the reaction CH2CHCH* → C2H2* + CH2* on Si-terminated NiSi2(111) precovered with 15.6 Si per nm², 1.15 nm² cell | RPBE//rev-vdW-DF2 (remark: the barrier may be too high, as the path starts above the reactants' lowest state; the surface itself rearranges) | energy of the transition state less that on the clean surface, both relative to the gas -0.04 eV
dissociation of adsorbed HCHO into adsorbed HCO and H on Ru(0001) with 1.9 preadsorbed Cp ligands per nm², 1.59 nm² cell | RPBE//rev-vdW-DF2 (remark: a reactant or product has no intact minimum; the clean surface's cell may differ in width) | energy of the transition state less that on the clean surface, both relative to the gas 0.07 eV
activated complex in the gas-phase protolytic reaction between Ta(OH)2I3 and H2O that yields Ta(OH)3I2 and HI, singlet path, step 1 of 2 | ωB97X-D3(BJ) | H-I distance (bond that the reaction forms) 2.29 Å | H-I Mayer bond order (bond that the reaction forms) 0.24
ZnInGaO4 (R3m), Be on Ga's site, ordered model, charge +1 | HSE06 | distance from Be to O (the nearest O) 1.62 Å | stretching force constant between Be and O (the nearest O) 6.3 eV/Å² | distance from Be to O (the 2nd nearest O) 1.66 Å | stretching force constant between Be and O (the 2nd nearest O) 5.9 eV/Å² | distance from Be to O (the 3rd to 4th nearest O) 1.71 Å | stretching force constant between Be and O (the 3rd to 4th nearest O) 1.9 eV/Å²
gaseous TiMeCl3, name: trichloro(methyl)titanium | G0W0@ωB97X-D3(BJ)//ωB97X-D3(BJ) (remark: not checked against measurements) | binding energy of occupied level 1 (counted from the highest, with levels of like energy grouped) 11.1 eV | binding energy of occupied level 2 (counted from the highest, with levels of like energy grouped) 11.8 eV | binding energy of occupied level 3 (counted from the highest, with levels of like energy grouped) 12.1 eV | binding energy of occupied level 4 (counted from the highest, with levels of like energy grouped) 12.7 eV | binding energy of occupied level 5 (counted from the highest, with levels of like energy grouped) 13.2 eV | binding energy of occupied level 6 (counted from the highest, with levels of like energy grouped) 13.7 eV
HfZrO4 (Pc), La on Zr's site next to interstitial H, an ordered alloy, in its lowest form at each charge | r2SCAN (remark: not checked against measurements) | lowest principal value of the elastic dipole (positive if it expands the crystal) (charge -2, Fermi level at the valence band top) 13.2 eV | middle principal value of the elastic dipole (positive if it expands the crystal) (charge -2, Fermi level at the valence band top) 18.3 eV | highest principal value of the elastic dipole (positive if it expands the crystal) (charge -2, Fermi level at the valence band top) 31.9 eV
GaN (wurtzite), Li content 12.5% and Ti content 25% of cation sites, stress-free, one quasi-random Ga30Ti12Li6N48 cell, uniform polarization reversal through the layered hexagonal structure | r²SCAN+rVV10 (remark: not checked against measurements) | switching barrier 171.0 meV per formula unit | energy of the reversed state relative to the start, with the dopants left in place -5.1 meV per formula unit | spontaneous polarization (half the charge switched along c) 122.4 μC/cm²
the gas-phase ligand exchange IrCl3 + SiH2Cl2 → IrHCl2 + SiHCl3 | ωB97X-D3(BJ) | Ir-H distance (new bond in the first product) 1.54 Å | Ir-H Mayer bond order (new bond in the first product) 0.98 | Hirshfeld charge on the Ir in the first product 0.21 e | Si-Cl distance (new bond in the second product) 2.03 Å | Si-Cl Mayer bond order (new bond in the second product) 1.22 | Hirshfeld charge on the Si in the second product 0.35 e
N on O's site near the interface of amorphous HfO2 on amorphous SiO2, 1.3 Å into the amorphous HfO2 from interface 1, at a site bonded to 3 Hf | r2SCAN (remark: one site in one model; a metastable level in HSE06; includes a wider rearrangement of the stack; not converged with the cell's size; the same calculation in HSE06 missed its lab check) | transition level above valence band of amorphous HfO2 (+2/+1) 1.72 eV | transition level above valence band of amorphous HfO2 (+1/0) 1.13 eV
non-crystalline In-Ga oxide of metal composition In:Ga = 1:2, In atom (bonded to 5 O and 1 H; to 6 O without the defect; 1.98 Å from the defect) at an O vacancy holding two H (charge +2; as one H on metal and a hydroxyl; the missing O was bonded to 1 In and 2 Ga; nearest metals Ga at 1.9 Å, In at 2.2 Å, Ga at 2.5 Å, Ga at 2.8 Å and Ga at 3.6 Å) | r2SCAN (remark: not checked against measurements; a learned potential made the glass; without the cell's charged background, about 0.2 eV higher per unit of positive charge; with the core hole its sign may differ) | initial-state In 1s binding-energy shift (relative to its element's mean in the defect-free film) -0.27 eV | initial-state In 1s binding-energy shift (relative to the same atom without the defect) 0.38 eV
titanium tantalum nitride TiTaN2 (I41/amd), diffusion of the Cd_{N}-V_{N} complex, an ordered alloy | RPBE on r²SCAN geometries (remark: not checked against measurements; activation energies built on it missed their lab check) | migration barrier (along [010]) 2.30 eV | upper bound on the migration barrier (in all three dimensions) 2.37 eV | top of the highest hop in which the guest moves (above the lowest guest-vacancy pair) 1.50 eV
ZrHF3* → ZrF3* + H* step on Al-terminated D0₂₃-ZrAl3(110) | harmonic transition-state theory on optB88-vdW//rev-vdW-DF2 (remark: the same calculation in rev-vdW-DF2 missed its lab check on barriers) | log10 of the forward rate constant in s⁻¹ (200 °C) 5.9 | log10 of the forward rate constant in s⁻¹ (300 °C) 7.3 | log10 of the forward rate constant in s⁻¹ (400 °C) 8.3 | log10 of the backward rate constant in s⁻¹ (300 °C, per site at unit coverages) 11.4
atomic Cl on the Al-terminated (001) facet of θ-CuAl2 pre-dosed with 19.2 H per nm², 1.46 nm² cell | rev-vdW-DF2 (remark: the surface itself rearranges) | net Bader charge on the adsorbate -0.79 e | work function change on adsorption -0.23 eV | highest harmonic wavenumber of the adsorbate 307 cm-1
alpha-quartz silica (P3221), S_{O}–Ga_{Si} center, charge +2, spin 1/2, about C1 symmetry, nucleus: O with 2 Si at 1.60 to 1.64 Å, 2.99 Å from the atom with the most spin | DD-PBE0 on HSE06 geometries | isotropic ¹⁷O hyperfine coupling a -9.85 MHz | axial ¹⁷O hyperfine coupling b (A∥ = a + 2b) -1.86 MHz | quadrupole coupling eQVzz/h of ¹⁷O -5.83 MHz | net spin on the atom (in its Voronoi cell) 0.012 electrons
gaseous VH(vinyl)3, name: hydridotrivinylvanadium | binary-encounter-Bethe (BEB) theory on G0W0 levels//ωB97X-D3(BJ) (remark: not checked against measurements) | total electron-impact ionization cross section at 50 eV 20.1 Å² | total electron-impact ionization cross section at 70 eV 21.1 Å² | total electron-impact ionization cross section at 100 eV 20.4 Å² | total electron-impact ionization cross section at 200 eV 16.2 Å² | total electron-impact ionization cross section at 500 eV 9.50 Å² | total electron-impact ionization cross section at 1000 eV 5.76 Å²
aqueous oxidation of the Si-H bond of Si(OH)-H on an edge of a ten-atom cage cut from silicon and capped with H, as on a (100) face (a cluster model of silicon) by peracetic acid with HF, 3 further explicit waters, etchant at 1 mol/L, its parts already together, an alternative to the lowest path found, one-step oxidation | ωB97M-V/SMD//B3LYP-D4 (remark: this method missed its lab check; probably too high, as this functional overestimates saddles with a long O-O bond) | Gibbs energy barrier at 25 °C (largest rise from the reactants or any minimum reached first) 122.8 kJ/mol
non-crystalline In-Ga oxide of metal composition In:Ga = 3:1, O atom (bonded to 4 In; 3.35 Å from the defect) at an O vacancy holding two H (charge 0; as two H on metals; the missing O was bonded to 4 In; nearest metals In at 2.2 Å, In at 2.2 Å, In at 2.2 Å, In at 2.4 Å and In at 3.7 Å) | HSE06 on r²SCAN geometries (remark: such values missed their lab check; a learned potential made the glass) | quadrupole coupling C_Q of ¹⁷O -2.24 MHz
the aqueous cleavage of the Si-Si bond of Si(SiH3)F2-SiH3 (a cluster model of silicon) by OH⁻, no further explicit waters, etchant at 1 mol/L, associative path | DLPNO-CCSD(T)/CBS//B3LYP-D4 plus ωB97M-V/SMD solvation (remark: this method missed its lab check; the change with temperature is unreliable; with so few waters the barrier may be far off) | log10 of the Eyring rate per bond in s⁻¹ (80 °C, 1 mol/L of etchant) 8.1
otherwise bare GaN(10-10), reaction H* + H* → H2(g) (recombinative desorption) at two top atoms that face each other across a trough (Ga-H and N-H), 1.32 nm² cell | transition-state theory on ωB97M-V//r²SCAN+rVV10 (remark: r2SCAN+rVV10 missed its lab check on barriers) | log10 of the rate constant of crossing the barrier in s⁻¹ (700 °C) 5.2 | log10 of the rate constant of crossing the barrier in s⁻¹ (900 °C) 6.5 | log10 of the rate constant of crossing the barrier in s⁻¹ (1100 °C) 7.5
Ga2O3 with an amorphous structure, Ga atom (neighbours O at 1.85, 1.87 and 1.91 Å; H at 1.54 Å; nearest metal Ga at 3.02 Å; 1.54 Å from the defect) at interstitial H (charge -1; as H on metal; nearest metals Ga at 1.5 Å, Ga at 2.2 Å, Ga at 2.7 Å, Ga at 2.8 Å and Ga at 2.9 Å) | HSE06 ΔSCF on r²SCAN geometries (remark: not checked against measurements; a learned potential made the glass; usually not the lowest form at this charge; without the cell's charged background, about 0.2 eV higher per unit of positive charge) | core-level Ga 2p binding-energy shift (relative to its element's mean in the defect-free film) -0.32 eV
HCl-modified H-Si(110) (originally one H on each top Si, 0.8 HCl/nm² added), recoil ejection of SiH2 from the surface, kick along the outward normal to the group SiH2 as a whole, which has 2 Si-Si bonds to the surface and whose Si lies 1.36 Å below the highest atom, 1.25 nm² cell at 0 K | r2SCAN | mean length of its Si-Si bonds to the surface (before the kick) 2.37 Å | mean Si-H bond length within the group (before the kick) 1.49 Å | total Bader charge of the group (before the kick) 0.11 e
InP (F-43m), Ge on P's site at the In core of the 30° Shockley partial, Burgers vector 1/6⟨112⟩, line along ⟨110⟩, glide plane (111), core structure: glide set, with its core atoms paired along the line, one defect per 16.7 Å of line | dielectric-dependent r²SCAN hybrid on r²SCAN geometries (remark: the same calculation in r2SCAN missed its lab check in Si; includes the potential of a charged line, which depends on the cell) | binding energy to the dislocation (positive if they attract, Fermi level 65% of the way up the gap, charge +1 at the core and -1 in the bulk) 0.40 eV
H3O⁺-promoted acid hydrolysis of the Si–N bond at the Si(NH2)2-NH unit of the silicon nitride model ring Si(NH2)2NH(SiH2NH)3 in water, 3 further explicit waters, etchant at 1 mol/L, associative path | ωB97M-V/SMD//B3LYP-D4 (remark: this method missed its lab check) | electronic energy of the third intermediate relative to the separated reactants (adduct) -128.0 kJ/mol | electronic energy of the fourth intermediate relative to the separated reactants (adduct) -124.6 kJ/mol | electronic energy of the fourth transition state relative to the separated reactants (Si-N breaks) -98.7 kJ/mol | electronic energy of the product complex relative to the separated reactants -195.4 kJ/mol
gas-phase ligand exchange Ir(cod)Cp + AlH3 → IrH(cod) + AlH2Cp, cod: 1,5-cyclooctadiene | transition-state theory with Eckart tunneling on ωB97M-V//ωB97X-D3(BJ) (remark: not checked against measurements; in ωB97M-V at 300 °C it's limited by the products' separation, so only an upper bound; one step's saddle wasn't found in DFT) | log10 of the rate constant in cm³ molecule⁻¹ s⁻¹ (100 °C, high-pressure limit) -28.5 | log10 of the rate constant in cm³ molecule⁻¹ s⁻¹ (200 °C, high-pressure limit) -23.9 | log10 of the rate constant in cm³ molecule⁻¹ s⁻¹ (300 °C, high-pressure limit) -20.9 | log10 of the rate constant in cm³ molecule⁻¹ s⁻¹ (400 °C, high-pressure limit) -18.8
β-Si3N4(0001) with a mixed termination of 6.0 NH2 nm⁻² and 6.0 NH nm⁻², etch step (*N)2(*NH)SiCl + H2O(g) → (*N)2(*NH)Si(OH) + HCl(g) (H2O replacing Cl), 1.50 nm² cell | r²SCAN+rVV10 | highest occupied level of the slab (before the step, relative to vacuum) -4.51 eV | lowest unoccupied level of the slab (before the step, relative to vacuum) -0.60 eV | highest occupied level of the slab (after the step, with any gaseous product gone, relative to vacuum) -4.36 eV | lowest unoccupied level of the slab (after the step, with any gaseous product gone, relative to vacuum) -0.65 eV
wurtzite AlN (P63mc), Y on Al's site next to Zn on Al's site, charge -1, atom: N with 2 Al at 1.82 Å, 1 Zn at 2.01 Å and 1 Y at 2.15 Å, 2.0 Å from the defect | PBEsol ΔSCF on r²SCAN geometries (remark: such values missed their lab check) | core-level N 1s binding-energy shift (relative to the perfect crystal) -1.33 eV
a Si dangling bond (backed by two Si and one Ge) near the interface of HfO2/SiO2 on Si0.5Ge0.5(001) strained to Si, 0.5 Å into the Si0.5Ge0.5 from interface 1, the upper (001) face of Si0.5Ge0.5 against SiO2, total charge 0, reaction: Si• + H2 → Si-H + H | LC-ωPBE (remark: one path at one site in one model; the bonds that change differ from those named; the same calculation in HSE06 missed its lab check) | reaction energy from separated reactants to separated products 0.93 eV
molybdenum interstitial in amorphous HfAl2O5, charge +3, mean over cells | r2SCAN (remark: a learned potential made the glass) | Bader charge of Mo (at the start of migration) 1.89 e | net spin moment (at the start of migration) 3 μB | distance from Mo to its nearest atom (at the start of migration) 2.05 Å | strain energy of the glass (at the start of migration) 4.68 eV
COOH adsorbed on Mo(110) precovered with 1.1 PhMe per nm², 1.75 nm² cell | rev-vdW-DF2 (remark: this method missed its lab check on clean surfaces; the clean surface's cell may differ in width) | change in adsorption energy from the clean surface (positive if weaker) -0.04 eV
amorphous-phase Si2N2O, reaction Si-N + H2S → Si-SH + H-N of one molecule with one Si-N bond, at one 1.73 Å bond picked as typical, with the attacked Si bonded to 1 O and 3 N, and the leaving N to 3 Si at angles of 108° and 111° to the bond | transition-state theory on r²SCAN+rVV10 (remark: not checked against measurements; a learned potential made the glass; may be several orders of magnitude too high; the attacked bond doesn't fully break; no tunnelling or back reaction) | log10 of the rate constant in s⁻¹ (once the molecule is beside the bond, 25 °C) -65.6 | log10 of the rate per bond in s⁻¹ (in equilibrium with the gas at 1 bar, 25 °C) -75.7
zircon (ZrSiO4), V_{O}–Y_{Zr} center, charge 0, spin 1/2, about Cs symmetry, nucleus: Y with 7 O at 2.17 to 2.37 Å, part of the defect, 3.7 Å from the atom with the most spin | HSE06 (remark: this charge is never the stable one) | net spin on the atom (in its Voronoi cell) 0.062 electrons | net s spin on the atom (in its PAW sphere) 0.002 electrons | net p spin on the atom (in its PAW sphere) 0.012 electrons | net d spin on the atom (in its PAW sphere) 0.017 electrons | net f spin on the atom (in its PAW sphere) 0.002 electrons
N,H-codoped tetragonal HfO2 (P42/nmc) with anion-site fractions of 3.12% N and 3.12% H, stress-free, Hf32O60N2H2 cell | HSE06 on r²SCAN+rVV10 geometries (remark: not checked against measurements) | computed band gap (counting any defect levels) 5.3 eV